Computed values

When LaCuSb2O7Cl in P4/mmm (at 3 GPa) is calculated with GGA-PBEsol, the volume is 14 Å³/atom. We ran LDA on Pb4 S1 Se2 Te1 in Cccm (remark: doubtful) and found that its extinction coefficient at 589 nm is 3.949. We ran MACE-MPA-0 (machine-learned potential) on In6Al2O in Fm-3m and found that its volume is 23 Å³/atom. When C₆H₆BIO₂ in P-1 (P = 0.5 GPa) is calculated with HSE06+D3, the longest distance from B to its first shell of neighbours is 1.364 Å and the change in volume is -4.674 %. When TaNbIr6 in P-6m2 (+1.5% biaxial strain in the (0001) plane) is calculated with vdW-DF-C09, the density of states within about 0.2 eV of the Fermi level is 0.385 states/eV per atom. When Cs1 F6 K1 Te1 in P312 is calculated with GGA-PBEsol, the volume is 24 Å³/atom. We ran GGA-PBEsol on SrCaSSe in R3m and found that its theoretical band gap is 2.0 eV. When Sc4BSb2 in I4/mmm is calculated with rSCAN (remark: doubtful: it includes the strain energy of another functional's geometry), the formation energy is -0.9 eV/atom. We ran AM05+U on AmOCl in P4/nmm (+2.25% uniaxial strain along [110], other dimensions held) and found that its magnetic moment is 2.0 μB/atom. We ran PET-OMat-S+D3(BJ) (machine-learned potential) on Ca2 Cd1 P1 Sb1 in Cmc2₁ (under uniaxial strain of +1% in the [100] direction, other dimensions fixed) and found that its energy relative to the unstrained cell is 0.821 meV/atom and its uniaxial stress, positive in tension is 1.006 GPa. When BeCd3Te4 in P-4m2 is calculated with GGA-PBEsol, the theoretical band gap is 1.0 eV. When C10 F22 in P-1 is calculated with SOGGA, the theoretical band gap is 5.4 eV.